Relaxed structures from a DFT study of the reaction O-H* + AlMe2Cl → O-AlMe2* + HCl (first ligand exchange) on α-cristobalite SiO2(101) with 4.9 single silanols per nm²

They can include metastable forms, forms that only their symmetry keeps from distorting, and reference structures, such as a clean host or a free molecule. Many lattices were held, and may come from another functional. Learned potentials proposed many of the starting structures, and made any amorphous part.

A slab (1 Al, 2 C, 1 Cl, 22 H, 64 O and 32 Si atoms), relaxed in r2SCAN+rVV10 with the first 40 atoms held:
122
Lattice="12.8567 0 0 -2.0524 12.6918 0 0 0 25" pbc="T T F"
H 7.08 2.814 6
H 3.353 5.987 6
H -0.375 9.16 6
H 8.755 12.333 6
H 1.73 0.184 6.474
H 10.859 3.357 6.474
H 7.132 6.53 6.474
H 3.405 9.703 6.474
O 5.86 1.102 7.332
O 2.133 4.275 7.332
O 11.262 7.448 7.332
O 7.535 10.621 7.332
Si 6.589 2.542 7.355
Si 2.862 5.715 7.355
Si -0.866 8.888 7.355
Si 8.264 12.061 7.355
Si 2.254 0.295 7.843
O 9.267 0.518 7.774
Si 11.383 3.467 7.843
O 5.539 3.691 7.774
Si 7.656 6.64 7.843
O 1.812 6.864 7.774
Si 3.929 9.813 7.843
O 10.941 10.037 7.774
O 0 2.816 7.898
O 9.129 5.989 7.898
O 5.402 9.162 7.898
O 1.675 12.335 7.898
Si 5.232 0.017 8.345
O 2.383 1.84 8.29
Si 1.505 3.19 8.345
O 11.512 5.013 8.29
Si 10.634 6.363 8.345
O 7.785 8.186 8.29
Si 6.907 9.536 8.345
O 4.058 11.358 8.29
O 7.806 2.577 8.414
O 4.078 5.75 8.414
O 0.351 8.923 8.414
O 9.481 12.096 8.414
Si 9.11 1.721 8.848
Si 10.773 11.235 8.849
O 10.41 2.678 8.867
Si 5.379 4.895 8.858
O 6.683 5.848 8.864
Si 1.65 8.065 8.856
O 2.954 9.021 8.866
O -0.773 12.184 8.868
O 1.536 3.83 9.824
O 10.664 7.008 9.821
O 6.952 10.189 9.816
O 5.232 0.605 9.857
O 8.936 1.144 10.349
O 10.494 10.647 10.323
O 5.202 4.352 10.372
O 1.461 7.494 10.356
O 0.166 2.101 11.239
O 9.256 5.293 11.219
O 5.517 8.462 11.175
Si 6.294 9.879 11.244
Si 4.603 0.378 11.329
Si 0.896 3.548 11.275
Si 10.013 6.725 11.265
O 1.764 11.663 11.38
O -0.158 4.722 11.625
O 8.966 7.902 11.621
O 5.237 11.057 11.599
O 3.635 1.61 11.699
Si 11.054 10.793 11.834
Si 9.462 1.339 11.87
Si 5.696 4.546 11.907
Si 1.94 7.68 11.894
O -0.344 10.115 11.898
O 10.93 0.729 12.098
O 7.17 3.928 12.124
O 3.429 7.088 12.102
O -1.63 12.347 12.239
O 9.536 2.891 12.29
O 5.809 6.106 12.329
O 2.042 9.234 12.321
O 5.811 0.373 12.427
Si 12.489 1.056 12.367
O 2.065 3.602 12.388
Si 8.721 4.283 12.377
O 11.18 6.749 12.382
Si 4.966 7.481 12.352
O 7.438 9.914 12.381
Si 1.123 10.568 12.403
Si 5.102 12.229 12.688
O 8.423 0.505 12.8
Si 3.384 2.768 12.813
Si -0.37 5.869 12.753
O 0.919 6.843 12.829
Si 8.751 9.038 12.758
O 10.03 10.022 12.827
O 4.663 3.757 12.863
O -0.149 1.717 13.836
O 8.945 4.988 13.828
O 5.159 8.291 13.768
O 0.957 11.131 13.894
H 4.923 10.456 14.105
H 0.741 1.644 14.211
H 9.842 4.923 14.189
O -0.745 5.183 14.181
H 6.028 8.193 14.187
O 8.373 8.344 14.179
O 4.95 11.433 14.16
O 3.009 2.15 14.259
H -0.295 4.366 14.422
H 8.749 7.476 14.368
H 1.645 11.519 14.456
H 3.648 1.614 14.758
H 7.6 1.812 15.26
H 9.008 0.841 15.698
Cl 4.727 0.018 15.966
C 7.964 1.049 15.958
Al 4.813 12.135 15.962
H 4.427 9.706 16.701
H 6.136 10.129 16.857
H 7.966 1.511 16.951
C 5.115 10.51 16.987
H 4.975 10.668 18.061

A slab (1 Al, 2 C, 1 Cl, 22 H, 64 O and 32 Si atoms), relaxed in r2SCAN+rVV10 with the first 40 atoms held:
122
Lattice="12.8567 0 0 -2.0524 12.6918 0 0 0 25" pbc="T T F"
H 7.08 2.814 6
H 3.353 5.987 6
H -0.375 9.16 6
H 8.755 12.333 6
H 1.73 0.184 6.474
H 10.859 3.357 6.474
H 7.132 6.53 6.474
H 3.405 9.703 6.474
O 5.86 1.102 7.332
O 2.133 4.275 7.332
O 11.262 7.448 7.332
O 7.535 10.621 7.332
Si 6.589 2.542 7.355
Si 2.862 5.715 7.355
Si -0.866 8.888 7.355
Si 8.264 12.061 7.355
Si 2.254 0.295 7.843
O 9.267 0.518 7.774
Si 11.383 3.467 7.843
O 5.539 3.691 7.774
Si 7.656 6.64 7.843
O 1.812 6.864 7.774
Si 3.929 9.813 7.843
O 10.941 10.037 7.774
O 0 2.816 7.898
O 9.129 5.989 7.898
O 5.402 9.162 7.898
O 1.675 12.335 7.898
Si 5.232 0.017 8.345
O 2.383 1.84 8.29
Si 1.505 3.19 8.345
O 11.512 5.013 8.29
Si 10.634 6.363 8.345
O 7.785 8.186 8.29
Si 6.907 9.536 8.345
O 4.058 11.358 8.29
O 7.806 2.577 8.414
O 4.078 5.75 8.414
O 0.351 8.923 8.414
O 9.481 12.096 8.414
Si 9.103 1.719 8.849
Si 10.774 11.239 8.848
O 10.409 2.671 8.865
Si 5.38 4.892 8.857
O 6.682 5.848 8.865
Si 1.651 8.07 8.861
O 2.955 9.022 8.866
O -0.771 12.185 8.869
O 5.318 0.615 9.833
O 1.538 3.786 9.849
O 10.661 7.005 9.824
O 6.921 10.184 9.82
O 8.873 1.143 10.336
O 10.518 10.67 10.337
O 5.193 4.329 10.36
O 1.454 7.568 10.39
O 9.226 5.31 11.222
O 5.475 8.498 11.217
Si 4.635 0.406 11.265
O 0.039 2.155 11.278
Si 0.878 3.539 11.301
Si 9.994 6.736 11.265
Si 6.248 9.923 11.259
O 1.72 11.714 11.275
O 3.646 1.656 11.498
O -0.1 4.78 11.63
O 8.963 7.929 11.61
O 5.221 11.116 11.611
Si 9.371 1.332 11.864
Si 5.667 4.534 11.899
Si 1.909 7.746 11.939
Si 11 10.853 11.867
O 10.833 0.674 12.039
O -0.377 10.216 12.014
O 7.145 3.937 12.137
O 3.389 7.161 12.164
O 9.521 2.895 12.252
O 5.747 6.098 12.293
Si 1.123 10.665 12.342
O -1.702 12.405 12.291
O 5.734 0.364 12.44
Si 12.355 1.089 12.378
O 2.027 3.494 12.449
Si 8.702 4.282 12.371
O 11.158 6.754 12.388
Si 4.948 7.496 12.387
O 1.981 9.308 12.407
O 7.411 9.929 12.381
Si 3.4 2.68 12.727
O 8.319 0.577 12.823
O 4.62 3.733 12.84
Si -0.379 5.9 12.769
Si 8.715 9.054 12.752
O 9.986 10.054 12.833
Si 5.037 12.221 12.793
O 0.877 6.916 12.864
O 12.54 1.792 13.829
O 8.938 4.971 13.828
O 5.174 8.216 13.83
O 1.185 11.463 13.819
H 1.353 12.434 13.798
O 3.312 1.705 14.031
H 9.84 4.924 14.176
O -0.737 5.17 14.179
H 6.078 8.203 14.179
O 8.351 8.348 14.17
O 4.885 11.52 14.235
H -0.37 4.291 14.333
H 4.83 10.558 14.281
H 8.76 7.499 14.375
H -0.023 1.212 14.554
H 2.636 1.769 14.718
H -1.251 9.401 14.703
H 0.27 8.532 14.943
C -0.375 9.317 15.353
Al 0.592 10.988 15.613
Cl 1.312 0.048 15.929
H -0.733 8.946 16.321
H 2.728 12.106 16.493
H 2.886 10.354 16.553
C 2.184 11.18 16.71
H 1.942 11.195 17.778

A slab (1 Al, 2 C, 1 Cl, 22 H, 64 O and 32 Si atoms), relaxed in r2SCAN+rVV10 with the first 40 atoms held:
122
Lattice="12.8567 0 0 -2.0524 12.6918 0 0 0 25" pbc="T T F"
H 7.08 2.814 6
H 3.353 5.987 6
H -0.375 9.16 6
H 8.755 12.333 6
H 1.73 0.184 6.474
H 10.859 3.357 6.474
H 7.132 6.53 6.474
H 3.405 9.703 6.474
O 5.86 1.102 7.332
O 2.133 4.275 7.332
O 11.262 7.448 7.332
O 7.535 10.621 7.332
Si 6.589 2.542 7.355
Si 2.862 5.715 7.355
Si -0.866 8.888 7.355
Si 8.264 12.061 7.355
Si 2.254 0.295 7.843
O 9.267 0.518 7.774
Si 11.383 3.467 7.843
O 5.539 3.691 7.774
Si 7.656 6.64 7.843
O 1.812 6.864 7.774
Si 3.929 9.813 7.843
O 10.941 10.037 7.774
O 0 2.816 7.898
O 9.129 5.989 7.898
O 5.402 9.162 7.898
O 1.675 12.335 7.898
Si 5.232 0.017 8.345
O 2.383 1.84 8.29
Si 1.505 3.19 8.345
O 11.512 5.013 8.29
Si 10.634 6.363 8.345
O 7.785 8.186 8.29
Si 6.907 9.536 8.345
O 4.058 11.358 8.29
O 7.806 2.577 8.414
O 4.078 5.75 8.414
O 0.351 8.923 8.414
O 9.481 12.096 8.414
Si 9.103 1.719 8.849
Si 10.774 11.239 8.847
O 10.409 2.672 8.865
Si 5.38 4.892 8.856
O 6.681 5.848 8.865
Si 1.651 8.069 8.861
O 2.955 9.022 8.866
O -0.771 12.185 8.869
O 5.318 0.615 9.833
O 10.66 7.005 9.824
O 6.919 10.183 9.821
O 1.536 3.784 9.85
O 8.875 1.142 10.335
O 10.519 10.669 10.336
O 5.193 4.328 10.359
O 1.453 7.566 10.389
O 9.223 5.311 11.221
O 5.473 8.498 11.219
Si 4.633 0.406 11.264
O 0.037 2.154 11.281
Si 0.876 3.538 11.303
Si 9.992 6.736 11.264
Si 6.247 9.923 11.26
O 1.72 11.714 11.274
O 3.644 1.655 11.497
O -0.101 4.78 11.631
O 8.961 7.929 11.608
O 5.22 11.117 11.613
Si 9.372 1.333 11.864
Si 5.667 4.533 11.898
Si 1.91 7.743 11.937
Si 11.002 10.851 11.865
O 10.833 0.673 12.042
O -0.375 10.214 12.013
O 7.144 3.933 12.136
O 9.522 2.896 12.249
O 3.389 7.156 12.163
O 5.749 6.097 12.291
Si 1.125 10.662 12.34
O -1.701 12.402 12.29
O 5.732 0.365 12.441
Si 12.356 1.086 12.38
Si 8.7 4.281 12.37
O 11.156 6.753 12.387
Si 4.947 7.494 12.386
O 1.984 9.306 12.404
O 7.41 9.929 12.381
O 2.026 3.492 12.45
Si 3.399 2.679 12.728
O 8.318 0.581 12.822
O 4.619 3.733 12.839
Si -0.381 5.901 12.769
Si 8.714 9.054 12.751
O 9.986 10.053 12.831
Si 5.036 12.224 12.794
O 0.876 6.917 12.863
O 12.543 1.784 13.834
O 8.936 4.971 13.826
O 5.171 8.21 13.832
O 1.191 11.456 13.819
H 1.361 12.427 13.801
O 3.316 1.705 14.032
H 9.839 4.923 14.175
O -0.74 5.175 14.18
H 6.075 8.202 14.18
O 8.351 8.348 14.169
O 4.889 11.528 14.238
H -0.361 4.303 14.345
H 4.815 10.568 14.289
H 8.763 7.501 14.376
H -0.017 1.203 14.556
H 2.637 1.758 14.718
H -1.293 9.425 14.712
H 0.221 8.532 14.901
C -0.404 9.319 15.339
Al 0.588 10.974 15.609
Cl 1.33 0.049 15.933
H -0.742 8.937 16.309
H 2.75 12.036 16.504
H 2.855 10.279 16.572
C 2.176 11.127 16.718
H 1.923 11.152 17.783

A slab (1 Al, 2 C, 1 Cl, 22 H, 64 O and 32 Si atoms), relaxed in r2SCAN+rVV10 with the first 40 atoms held:
122
Lattice="12.8567 0 0 -2.0524 12.6918 0 0 0 25" pbc="T T F"
H 7.08 2.814 6
H 3.353 5.987 6
H -0.375 9.16 6
H 8.755 12.333 6
H 1.73 0.184 6.474
H 10.859 3.357 6.474
H 7.132 6.53 6.474
H 3.405 9.703 6.474
O 5.86 1.102 7.332
O 2.133 4.275 7.332
O 11.262 7.448 7.332
O 7.535 10.621 7.332
Si 6.589 2.542 7.355
Si 2.862 5.715 7.355
Si -0.866 8.888 7.355
Si 8.264 12.061 7.355
Si 2.254 0.295 7.843
O 9.267 0.518 7.774
Si 11.383 3.467 7.843
O 5.539 3.691 7.774
Si 7.656 6.64 7.843
O 1.812 6.864 7.774
Si 3.929 9.813 7.843
O 10.941 10.037 7.774
O 0 2.816 7.898
O 9.129 5.989 7.898
O 5.402 9.162 7.898
O 1.675 12.335 7.898
Si 5.232 0.017 8.345
O 2.383 1.84 8.29
Si 1.505 3.19 8.345
O 11.512 5.013 8.29
Si 10.634 6.363 8.345
O 7.785 8.186 8.29
Si 6.907 9.536 8.345
O 4.058 11.358 8.29
O 7.806 2.577 8.414
O 4.078 5.75 8.414
O 0.351 8.923 8.414
O 9.481 12.096 8.414
Si 9.1 1.716 8.856
O 10.407 2.668 8.868
Si 5.382 4.896 8.851
O 6.682 5.853 8.863
Si 1.651 8.067 8.851
O 2.953 9.024 8.866
Si 10.781 11.235 8.855
O -0.774 12.194 8.865
O 5.211 0.65 9.837
O 1.527 3.808 9.834
O 10.64 6.994 9.831
O 6.986 10.206 9.801
O 8.841 1.14 10.347
O 10.614 10.626 10.344
O 5.21 4.351 10.358
O 1.465 7.504 10.355
O 5.47 8.516 11.118
Si 6.266 9.923 11.2
Si 4.535 0.463 11.289
O -0.024 2.23 11.261
Si 0.842 3.6 11.281
O 9.241 5.309 11.285
Si 9.991 6.748 11.286
O 1.661 11.754 11.3
O 5.212 11.118 11.48
O -0.13 4.861 11.574
O 8.956 7.947 11.621
O 3.581 1.694 11.67
Si 9.347 1.303 11.879
Si 5.67 4.592 11.895
Si 1.939 7.731 11.887
Si 11.039 10.886 11.888
O 10.817 0.679 12.033
O 3.422 7.147 12.135
O 7.127 3.96 12.165
O 2.056 9.31 12.242
O -0.352 10.278 12.215
O -1.703 12.463 12.179
O 9.447 2.854 12.304
O 5.816 6.166 12.262
Si 4.972 7.531 12.314
O 5.728 0.399 12.395
Si 12.342 1.127 12.351
O 1.978 3.595 12.426
Si 8.686 4.277 12.418
O 11.16 6.811 12.404
O 7.38 9.946 12.367
Si 1.196 10.66 12.397
Si 4.982 12.202 12.645
Si -0.369 5.949 12.75
Si 8.712 9.096 12.742
O 8.319 0.457 12.836
Si 3.351 2.826 12.833
O 4.577 3.881 12.827
O 0.895 6.962 12.847
O 9.968 10.108 12.82
O 5.228 8.353 13.714
O 12.52 1.774 13.821
O 8.932 4.942 13.882
H 4.903 10.314 13.932
O 1.543 11.284 13.891
O 4.571 11.242 13.975
H 6.109 8.239 14.109
H 9.837 4.891 14.222
O -0.71 5.212 14.157
O 8.321 8.417 14.169
O 3.302 2.235 14.313
H -0.239 4.398 14.375
H 8.779 7.613 14.437
H 0.698 11.796 14.406
H 0.163 1.212 14.452
H 2.688 1.538 14.619
Al 2.977 11.247 15.118
H 2.875 8.661 15.159
Cl -0.489 12.545 15.32
H 5.365 1.091 15.417
C 2.992 9.466 15.891
C 5.197 0.229 16.069
H 3.9 9.248 16.463
H 2.155 9.376 16.594
H 4.313 0.463 16.667
H 6.047 0.166 16.759

A slab (1 Al, 2 C, 1 Cl, 22 H, 64 O and 32 Si atoms), relaxed in r2SCAN+rVV10 with the first 40 atoms held:
122
Lattice="12.8567 0 0 -2.0524 12.6918 0 0 0 25" pbc="T T F"
H 7.08 2.814 6
H 3.353 5.987 6
H -0.375 9.16 6
H 8.755 12.333 6
H 1.73 0.184 6.474
H 10.859 3.357 6.474
H 7.132 6.53 6.474
H 3.405 9.703 6.474
O 5.86 1.102 7.332
O 2.133 4.275 7.332
O 11.262 7.448 7.332
O 7.535 10.621 7.332
Si 6.589 2.542 7.355
Si 2.862 5.715 7.355
Si -0.866 8.888 7.355
Si 8.264 12.061 7.355
Si 2.254 0.295 7.843
O 9.267 0.518 7.774
Si 11.383 3.467 7.843
O 5.539 3.691 7.774
Si 7.656 6.64 7.843
O 1.812 6.864 7.774
Si 3.929 9.813 7.843
O 10.941 10.037 7.774
O 0 2.816 7.898
O 9.129 5.989 7.898
O 5.402 9.162 7.898
O 1.675 12.335 7.898
Si 5.232 0.017 8.345
O 2.383 1.84 8.29
Si 1.505 3.19 8.345
O 11.512 5.013 8.29
Si 10.634 6.363 8.345
O 7.785 8.186 8.29
Si 6.907 9.536 8.345
O 4.058 11.358 8.29
O 7.806 2.577 8.414
O 4.078 5.75 8.414
O 0.351 8.923 8.414
O 9.481 12.096 8.414
Si 9.1 1.716 8.856
O 10.406 2.668 8.868
Si 5.382 4.897 8.851
O 6.683 5.853 8.863
Si 1.651 8.066 8.851
O 2.953 9.024 8.866
Si 10.781 11.235 8.856
O -0.774 12.194 8.865
O 5.21 0.647 9.838
O 1.527 3.806 9.835
O 10.64 6.994 9.831
O 6.987 10.207 9.8
O 8.84 1.14 10.347
O 10.611 10.629 10.345
O 5.213 4.352 10.359
O 1.463 7.505 10.355
O 5.465 8.52 11.112
Si 6.264 9.925 11.197
Si 4.534 0.463 11.291
O -0.024 2.226 11.261
Si 0.841 3.596 11.282
O 9.241 5.307 11.283
Si 9.99 6.747 11.285
O 1.657 11.755 11.304
O 5.212 11.122 11.475
O -0.131 4.857 11.573
O 8.953 7.945 11.621
O 3.583 1.697 11.67
Si 9.344 1.302 11.881
Si 5.67 4.597 11.895
Si 1.936 7.73 11.887
Si 11.035 10.885 11.891
O 10.814 0.677 12.035
O 3.42 7.148 12.133
O 7.126 3.965 12.172
O 2.051 9.309 12.244
O -0.356 10.277 12.216
O -1.708 12.461 12.187
O 9.444 2.853 12.305
O 5.816 6.172 12.259
Si 4.969 7.536 12.311
O 5.725 0.397 12.398
Si 12.339 1.126 12.353
O 1.975 3.591 12.429
Si 8.687 4.278 12.42
O 11.16 6.809 12.402
O 7.376 9.945 12.366
Si 1.191 10.66 12.401
Si 4.98 12.2 12.645
Si -0.371 5.945 12.749
Si 8.707 9.094 12.741
O 8.316 0.457 12.837
Si 3.353 2.829 12.834
O 4.574 3.89 12.825
O 0.895 6.956 12.847
O 9.964 10.105 12.821
O 5.226 8.361 13.708
O 12.513 1.779 13.821
O 8.94 4.944 13.881
H 4.901 10.304 13.921
O 1.539 11.282 13.895
O 4.57 11.232 13.97
H 6.106 8.245 14.104
H 9.847 4.896 14.216
O -0.718 5.207 14.155
O 8.312 8.415 14.166
O 3.313 2.238 14.315
H -0.251 4.392 14.373
H 8.771 7.612 14.438
H 0.696 11.801 14.41
H 0.16 1.223 14.454
H 2.698 1.544 14.625
H 2.841 8.644 15.126
Al 2.977 11.228 15.117
Cl -0.481 12.56 15.325
H 5.345 1.073 15.427
C 2.993 9.437 15.866
C 5.205 0.204 16.078
H 3.918 9.198 16.403
H 2.179 9.347 16.596
H 6.076 0.146 16.743
H 4.335 0.424 16.703

A slab (1 Al, 2 C, 1 Cl, 22 H, 64 O and 32 Si atoms), relaxed in r2SCAN+rVV10 with the first 40 atoms held:
122
Lattice="12.8567 0 0 -2.0524 12.6918 0 0 0 25" pbc="T T F"
H 7.08 2.814 6
H 3.353 5.987 6
H -0.375 9.16 6
H 8.755 12.333 6
H 1.73 0.184 6.474
H 10.859 3.357 6.474
H 7.132 6.53 6.474
H 3.405 9.703 6.474
O 5.86 1.102 7.332
O 2.133 4.275 7.332
O 11.262 7.448 7.332
O 7.535 10.621 7.332
Si 6.589 2.542 7.355
Si 2.862 5.715 7.355
Si -0.866 8.888 7.355
Si 8.264 12.061 7.355
Si 2.254 0.295 7.843
O 9.267 0.518 7.774
Si 11.383 3.467 7.843
O 5.539 3.691 7.774
Si 7.656 6.64 7.843
O 1.812 6.864 7.774
Si 3.929 9.813 7.843
O 10.941 10.037 7.774
O 0 2.816 7.898
O 9.129 5.989 7.898
O 5.402 9.162 7.898
O 1.675 12.335 7.898
Si 5.232 0.017 8.345
O 2.383 1.84 8.29
Si 1.505 3.19 8.345
O 11.512 5.013 8.29
Si 10.634 6.363 8.345
O 7.785 8.186 8.29
Si 6.907 9.536 8.345
O 4.058 11.358 8.29
O 7.806 2.577 8.414
O 4.078 5.75 8.414
O 0.351 8.923 8.414
O 9.481 12.096 8.414
Si 9.102 1.717 8.854
O 10.407 2.67 8.869
Si 5.381 4.896 8.853
O 6.683 5.851 8.864
Si 1.651 8.066 8.853
O 2.954 9.021 8.865
Si 10.782 11.236 8.856
O -0.776 12.197 8.864
O 5.224 0.66 9.828
O 1.514 3.811 9.833
O 10.644 7 9.828
O 6.97 10.197 9.808
O 8.864 1.14 10.349
O 5.204 4.351 10.364
O 1.463 7.491 10.351
O 10.608 10.647 10.351
O 5.47 8.51 11.15
Si 6.262 9.92 11.217
Si 4.53 0.451 11.269
O -0.002 2.22 11.291
Si 0.837 3.607 11.282
O 9.235 5.317 11.269
Si 9.986 6.756 11.277
O 1.671 11.743 11.259
O 5.213 11.12 11.505
O 3.576 1.694 11.633
O -0.148 4.854 11.58
O 8.947 7.952 11.609
Si 9.362 1.315 11.882
Si 5.671 4.578 11.9
Si 1.931 7.739 11.883
Si 11.057 10.876 11.894
O 10.83 0.692 12.071
O 3.409 7.136 12.139
O 7.135 3.959 12.165
O 2.055 9.31 12.223
O -0.334 10.273 12.194
O -1.693 12.451 12.233
O 9.464 2.87 12.294
O 5.793 6.147 12.285
Si 4.955 7.521 12.338
O 5.725 0.425 12.38
Si 12.361 1.12 12.382
O 1.994 3.633 12.408
Si 8.693 4.286 12.408
O 11.146 6.813 12.404
O 7.385 9.95 12.377
Si 1.215 10.683 12.416
Si 4.98 12.229 12.645
Si -0.379 5.956 12.748
Si 8.716 9.094 12.74
O 8.317 0.486 12.832
Si 3.335 2.815 12.792
O 4.605 3.821 12.842
O 0.885 6.963 12.842
O 9.98 10.095 12.82
O 5.204 8.323 13.748
O 1.546 11.333 13.849
O 12.545 1.775 13.853
O 8.943 4.954 13.871
H 4.901 10.406 14.015
O 4.567 11.328 14.009
H 6.091 8.22 14.13
O 3.038 2.165 14.233
H 9.855 4.921 14.195
O -0.726 5.221 14.158
O 8.333 8.402 14.163
H -0.247 4.414 14.379
H 8.781 7.584 14.407
H 0.222 1.261 14.48
H 3.726 1.698 14.721
H 0.169 11.821 14.73
Al 2.876 11.373 15.044
H 5.497 1.228 15.291
H 2.916 8.815 15.36
Cl -0.833 12.087 15.558
C 5.107 0.421 15.926
C 3.001 9.691 16.013
H 4.187 0.772 16.41
H 3.932 9.578 16.58
H 5.839 0.324 16.737
H 2.185 9.616 16.742

A slab (1 Al, 2 C, 1 Cl, 22 H, 64 O and 32 Si atoms), relaxed in r2SCAN+rVV10 with the first 40 atoms held:
122
Lattice="12.8567 0 0 -2.0524 12.6918 0 0 0 25" pbc="T T F"
H 7.08 2.814 6
H 3.353 5.987 6
H -0.375 9.16 6
H 8.755 12.333 6
H 1.73 0.184 6.474
H 10.859 3.357 6.474
H 7.132 6.53 6.474
H 3.405 9.703 6.474
O 5.86 1.102 7.332
O 2.133 4.275 7.332
O 11.262 7.448 7.332
O 7.535 10.621 7.332
Si 6.589 2.542 7.355
Si 2.862 5.715 7.355
Si -0.866 8.888 7.355
Si 8.264 12.061 7.355
Si 2.254 0.295 7.843
O 9.267 0.518 7.774
Si 11.383 3.467 7.843
O 5.539 3.691 7.774
Si 7.656 6.64 7.843
O 1.812 6.864 7.774
Si 3.929 9.813 7.843
O 10.941 10.037 7.774
O 0 2.816 7.898
O 9.129 5.989 7.898
O 5.402 9.162 7.898
O 1.675 12.335 7.898
Si 5.232 0.017 8.345
O 2.383 1.84 8.29
Si 1.505 3.19 8.345
O 11.512 5.013 8.29
Si 10.634 6.363 8.345
O 7.785 8.186 8.29
Si 6.907 9.536 8.345
O 4.058 11.358 8.29
O 7.806 2.577 8.414
O 4.078 5.75 8.414
O 0.351 8.923 8.414
O 9.481 12.096 8.414
Si 5.382 4.894 8.85
Si 1.651 8.062 8.848
Si 9.1 1.718 8.854
O 10.409 2.668 8.867
O 6.681 5.854 8.863
O 2.949 9.025 8.867
Si 10.783 11.239 8.854
O -0.771 12.194 8.867
O 5.213 0.668 9.821
O 1.537 3.809 9.836
O 10.655 7.006 9.824
O 6.937 10.192 9.817
O 8.85 1.146 10.345
O 5.216 4.32 10.346
O 1.461 7.458 10.335
O 10.623 10.662 10.358
O 5.442 8.548 11.207
Si 4.577 0.492 11.287
O 0.032 2.199 11.263
Si 0.867 3.588 11.287
O 9.24 5.323 11.253
Si 9.998 6.755 11.273
Si 6.251 9.949 11.251
O 1.746 11.754 11.338
O 3.568 1.69 11.642
O -0.134 4.822 11.589
O 8.97 7.957 11.609
O 5.237 11.163 11.579
Si 9.373 1.327 11.868
Si 5.695 4.569 11.875
Si 1.949 7.671 11.862
Si 11.054 10.892 11.903
O 10.841 0.679 12.004
O 7.156 3.937 12.142
O 3.424 7.082 12.117
O 5.839 6.145 12.208
O 2.061 9.258 12.177
O -0.321 10.298 12.204
O 9.514 2.885 12.265
Si 4.967 7.491 12.349
O -1.69 12.456 12.274
O 5.778 0.508 12.363
Si 12.352 1.128 12.355
O 2.001 3.593 12.439
Si 8.709 4.283 12.39
O 11.166 6.8 12.393
O 7.405 9.947 12.385
Si 1.237 10.618 12.354
Si 8.729 9.088 12.746
Si 5.001 12.282 12.726
Si 3.376 2.813 12.818
O 4.611 3.855 12.82
Si -0.375 5.927 12.75
O 0.901 6.925 12.837
O 9.999 10.091 12.828
O 8.357 0.534 12.856
O 12.494 1.834 13.809
O 5.177 8.182 13.811
O 8.951 4.955 13.852
O 1.588 11.166 13.905
H 2.54 11.377 14.056
O 4.521 11.543 14.105
H 9.857 4.911 14.191
O -0.725 5.199 14.161
H 6.072 8.123 14.176
O 8.372 8.393 14.173
O 3.352 2.182 14.291
H -0.298 4.353 14.347
H 4.928 10.7 14.342
H 8.825 7.575 14.407
H -0.036 1.267 14.526
H 2.684 1.552 14.602
H -1.101 9.306 14.66
H 0.314 8.402 15.214
C -0.328 9.264 15.433
Al 0.704 10.906 15.616
Cl -0.609 12.686 15.66
H -0.839 9.041 16.378
H 2.784 12.055 16.599
H 2.917 10.303 16.776
C 2.215 11.144 16.818
H 1.886 11.226 17.859

A slab (1 Al, 2 C, 1 Cl, 22 H, 64 O and 32 Si atoms), relaxed in r2SCAN+rVV10 with the first 40 atoms held:
122
Lattice="12.8567 0 0 -2.0524 12.6918 0 0 0 25" pbc="T T F"
H 7.08 2.814 6
H 3.353 5.987 6
H -0.375 9.16 6
H 8.755 12.333 6
H 1.73 0.184 6.474
H 10.859 3.357 6.474
H 7.132 6.53 6.474
H 3.405 9.703 6.474
O 5.86 1.102 7.332
O 2.133 4.275 7.332
O 11.262 7.448 7.332
O 7.535 10.621 7.332
Si 6.589 2.542 7.355
Si 2.862 5.715 7.355
Si -0.866 8.888 7.355
Si 8.264 12.061 7.355
Si 2.254 0.295 7.843
O 9.267 0.518 7.774
Si 11.383 3.467 7.843
O 5.539 3.691 7.774
Si 7.656 6.64 7.843
O 1.812 6.864 7.774
Si 3.929 9.813 7.843
O 10.941 10.037 7.774
O 0 2.816 7.898
O 9.129 5.989 7.898
O 5.402 9.162 7.898
O 1.675 12.335 7.898
Si 5.232 0.017 8.345
O 2.383 1.84 8.29
Si 1.505 3.19 8.345
O 11.512 5.013 8.29
Si 10.634 6.363 8.345
O 7.785 8.186 8.29
Si 6.907 9.536 8.345
O 4.058 11.358 8.29
O 7.806 2.577 8.414
O 4.078 5.75 8.414
O 0.351 8.923 8.414
O 9.481 12.096 8.414
Si 9.111 1.722 8.848
Si 10.773 11.235 8.849
O 10.41 2.678 8.867
Si 5.379 4.895 8.858
O 6.684 5.848 8.865
Si 1.649 8.065 8.857
O 2.954 9.021 8.866
O -0.773 12.184 8.869
O 1.538 3.829 9.823
O 10.666 7.005 9.822
O 6.952 10.186 9.817
O 5.232 0.606 9.856
O 8.938 1.149 10.35
O 10.488 10.651 10.324
O 5.199 4.354 10.373
O 1.46 7.496 10.357
O 0.164 2.097 11.232
O 9.252 5.289 11.214
O 5.514 8.456 11.174
Si 6.291 9.874 11.244
Si 4.597 0.373 11.325
Si 0.894 3.544 11.271
Si 10.011 6.721 11.263
O 1.76 11.657 11.368
O -0.162 4.717 11.618
O 8.964 7.899 11.614
O 5.234 11.05 11.598
O 3.628 1.604 11.698
Si 11.046 10.793 11.836
Si 9.457 1.341 11.873
Si 5.689 4.545 11.909
Si 1.932 7.68 11.898
O -0.351 10.116 11.893
O 10.926 0.736 12.106
O 7.164 3.931 12.127
O 3.422 7.091 12.11
O -1.639 12.346 12.249
O 9.526 2.892 12.301
O 5.799 6.105 12.336
O 2.031 9.233 12.328
O 5.803 0.366 12.426
Si 12.487 1.059 12.368
O 2.059 3.597 12.388
Si 8.714 4.286 12.377
O 11.175 6.742 12.385
Si 4.96 7.482 12.355
O 7.434 9.906 12.383
Si 1.115 10.57 12.398
Si 5.097 12.225 12.685
O 8.417 0.502 12.795
Si 3.378 2.762 12.813
Si -0.375 5.86 12.751
O 0.911 6.838 12.829
Si 8.747 9.03 12.755
O 10.024 10.017 12.827
O 4.657 3.752 12.862
O -0.145 1.734 13.831
O 8.938 5.004 13.823
O 5.159 8.296 13.768
O 0.945 11.147 13.882
H 4.921 10.457 14.108
H 0.746 1.659 14.205
H 9.834 4.937 14.188
O -0.742 5.16 14.175
H 6.031 8.199 14.182
O 8.375 8.323 14.172
O 4.943 11.434 14.159
O 3.001 2.145 14.258
H 8.717 7.434 14.329
H -0.333 4.31 14.374
H 1.635 11.509 14.46
H 3.633 1.598 14.754
H 7.509 1.832 15.147
H 8.943 0.954 15.687
C 7.88 1.122 15.895
Al 4.794 12.166 15.949
Cl 2.642 12.684 15.975
H 4.539 9.719 16.686
H 7.819 1.633 16.863
H 6.2 10.265 16.94
C 5.149 10.573 17.006
H 4.932 10.725 18.068
